With r²SCAN+rVV10//rev-vdW-DF2, we obtain for RuF5(ads) → RuF4(ads) + F(ads) on the Ru(0001) surface (remark: the same calculation in rev-vdW-DF2 missed its lab check) an activation energy from the adsorbed reactant of 0.39 eV and an E_TS relative to the gas-phase reactant of -4.52 eV.